Simulation summary

We ran ωB97M-V/SMD//B3LYP-D4 with no outer waters on [TeOCl(OH)2(H2O)]⁻(aq) (distorted SPY-5, singlet) and found that its Te charge in Knizia's intrinsic atomic orbital scheme is 1.97 e, its Cl ligand charge (IAO) is -0.79 e, its mean IAO fragment charge per hydroxido ligand is -0.54 e, its partial charge of the oxo oxygen in the intrinsic atomic orbital basis is -1.15 e, its IAO charge on the water ligand is 0.05 e and its q_IAO(most positive H) is 0.417 e.